Within HSE06, BaPN2I in C2221 is found to have a calculated direct band gap of 3.31 eV.
Within HSE06, PtK2As2 in Cmcm, orthorhombic is found to have a calculated direct band gap of 0.86 eV.
Within HSE06, MnCN2 in Fdd2 is found to have a calculated direct band gap of 4.50 eV.
Within HSE06, ZnRa2Sb2 in Ibam, orthorhombic is found to have a calculated direct band gap of 1.10 eV.
Hf3TeSe2S3 in Cm was studied in HSE06, where its calculated direct band gap equals 1.86 eV.
Within r2SCANh, LiSrNbS4 in I-4 is found to have a calculated direct band gap of 2.37 eV, a density ρ of 3.01 g/cm3 and a formation energy with respect to competing phases of 42 meV atom⁻¹.
SnGa2BaSe6 in P1, triclinic was studied in HSE06, where its calculated direct band gap equals 2.17 eV. When SnGa2BaSe6 (trigonal, R3) is measured, the band gap is 1.95 eV.
Within HSE06, LiLuBr4 in P2/c is found to have a calculated direct band gap of 5.27 eV.
AuLaKSb in F-43m, cubic was studied in HSE06, where its calculated direct band gap equals 1.12 eV.
Within r2SCAN+U, TcCrMn2O6 in P1, triclinic is found to have a calculated direct band gap of 0.66 eV.
LiAlO2 in P41212 was studied in r²SCAN, where its calculated direct band gap equals 5.50 eV.
Within r2SCANh, NbBaO2N in Pmc21, orthorhombic is found to have a calculated direct band gap of 2.79 eV, a density ρ of 6.39 g/cm3 and a formation energy with respect to competing phases of -51 meV atom⁻¹.
TlAgHgTe2 in Pnma was studied in HSE06, where its calculated direct band gap equals 0.94 eV.
TlFe(SeO4)2 in P-3 was studied in HSE06, where its calculated direct band gap equals 3.39 eV.
Within HSE06, TiCl2F in P42/mmc, tetragonal is found to have a calculated direct band gap of 2.86 eV.
GaTaB2O6 in R-3, rhombohedral was studied in r²SCAN, where its calculated direct band gap equals 3.53 eV.
Within HSE06, NbMgNa3O5 in P-1, triclinic is found to have a calculated direct band gap of 5.54 eV.
NbLi6PS8 in Pm, monoclinic was studied in HSE06, where its calculated direct band gap equals 3.48 eV.
Within HSE06, Na4P2S7 in C2 is found to have a calculated direct band gap of 3.84 eV.
LiHCO3 in Cc, monoclinic was studied in HSE06, where its calculated direct band gap equals 7.54 eV and its density ρ equals 1.94 g/cm3.
Within r2SCAN+U, CrBO3 in Pnma, orthorhombic is found to have a calculated direct band gap of 2.62 eV.
Within r2SCAN+U, ReCrNa2O6 in P21/c, monoclinic is found to have a calculated direct band gap of 1.16 eV.
HfK2F6 in Cmcm, orthorhombic was studied in HSE06, where its calculated direct band gap equals 9.18 eV.
Tl4LiCl5 in P4/m, tetragonal was studied in HSE06, where its calculated direct band gap equals 3.43 eV.